DFT results

crystal, symmetry, method, calculated direct band gap [eV]
NaHf2N3, Immm, HSE06, 2.12